Simulation summary

At the rev-vdW-DF2 level, arsenic trisulfide in Pnma (lattice fixed to that of As2Se3) shows an effective mass of electrons of 0.33 m0.

According to rVV10, C12H8AgN5O3 in C2 (at 3 GPa) (remark: doubtful) has a directional harmonic mean hole mass ⟨1/m_h*⟩⁻¹ of 3.643 m0.